binary-encounter-Bethe (BEB) theory on Hartree-Fock orbitals with an ωB97M-V threshold run on gaseous HfCp2Br, name: bromobis(cyclopentadienyl)hafnium (remark: not checked against measurements; Hartree-Fock's electronic state may differ from DFT's) finished: total electron-impact ionization cross section at 50 eV = 28.8 Å², total electron-impact ionization cross section at 70 eV = 30.0 Å², total electron-impact ionization cross section at 100 eV = 28.8 Å², total electron-impact ionization cross section at 200 eV = 22.4 Å², total electron-impact ionization cross section at 500 eV = 13.0 Å², total electron-impact ionization cross section at 1000 eV = 7.85 Å²
RPBE + dilute-defect thermodynamics run on orthorhombic ScSi (No. 63), Si vacancy (remark: the same calculation in r2SCAN missed its lab check on diffusion in compounds) finished: effective (Arrhenius) formation energy at 300 °C (stoichiometric crystal) = 1.94 eV, effective (Arrhenius) formation energy at 300 °C (0.2 at.% excess Sc) = 0.00 eV, effective (Arrhenius) formation energy at 300 °C (0.2 at.% excess Si) = 3.26 eV